Computed values

When a sheet of Bi4O4Cl3Br in Amm2 (1 layer) is calculated with r2SCAN+D4, the IP is 7.69 eV.